Within r2SCAN, Ti5C4H (I4/m) is found to have a calculated Eg of 0.0 eV.
Within r2SCAN, SnGeSe2 (R3m) is found to have a bulk elastic modulus of 30 GPa.
Ge4Mg3Pb4S16Tl2 (I-42d) (temperature: 300) was studied in Boltzmann equation in PET-MAD, on a structure that the potential relaxed and DFT didn't, where its average lattice thermal conductivity at 300 K from the Boltzmann transport equation with a machine-learned potential equals 0.39 W/m-K, its maximum directional lattice thermal conductivity κ_lat at T = 300 K (BTE with MLIP force constants) equals 0.41 W/m-K, its Boltzmann-transport lattice thermal conductivity κl along the poorest-conducting direction at 300 K from a machine-learned force field equals 0.38 W/m-K, its κL anisotropy (max/min) at 300 K from the phonon BTE with an ML potential equals 1.08, its isotropic average of κl at 300 K in the absence of isotopic disorder (MLFF-based Boltzmann transport calculation) equals 0.39 W/m-K and its average phonon broadening relative to mode frequency at 300 K from the BTE with a machine-learning force field equals 6.01 %.
LiNO5W3 (Cmc21) (temperature: 300, mass of: Li, mass: 1.0) was studied in Boltzmann equation in r2SCAN+U, with Li's mass set to 1, where its interband tunnelling share of the lattice thermal conductivity at 300 K (Boltzmann equation, r²SCAN+U, modified mass for one element) equals 0.82 %, its τ_4ph⁻¹/τ_tot⁻¹ of heat-carrying modes (300 K, BTE, r²SCAN+U, modified mass for one element) equals 13.5 %, its phonon MFP at 50% κL accumulation at 300 K from the r2SCAN+U BTE with the atomic mass of one element modified equals 59.9 nm, its a-axis phonon thermal conductivity κph at T = 300 K (Boltzmann transport, r2SCAN with Hubbard U, one element's mass artificially changed) equals 44.76 W/m-K, its lattice thermal conductivity along the b axis at 300 K (BTE, r2SCAN+U) with the atomic mass of one element modified equals 47.14 W/m-K and its lattice thermal conductivity along the c axis at 300 K (BTE, r2SCAN+U, one element's mass altered) equals 1.09 W/m-K.
Within AMSET without the carriers' screening of phonons (r2SCAN's bands fitted to HSE06's, with spin-orbit coupling), BaCu2SnSe4 (Ama2) is found to have a POP share of the total hole scattering rate at 300 K (pure crystal) of 99 %, a p-type power factor anisotropy at 300 K (AMSET, best-axis peak over worst-axis value at the same doping) of 1.6, a maximum p-type power factor along the best axis at 300 K from AMSET of 9.3 μW/(cm K²), a hole conductivity σp from AMSET (10¹⁹ holes/cm³, 300 K) of 38 S/cm and a μp from AMSET at 300 K and 10¹⁹ holes/cm³ of 24 cm²/(V s).
Mg4Mo3O16W3 (P3m1) was studied in HSE06, where its calculated Eg equals 2.4 eV.
O6RbTe2 (C2/m) was studied in DD-r2SCANH with spin-orbit coupling, where its difference between the lowest direct and fundamental band gaps (E_dir − Eg) in DD-r2SCANH equals 0.10 eV.
Within r2SCAN+rVV10, a (211) slab of O8SnTe3 (Ia-3) is found to have a specific surface energy of 1.1 J/m2.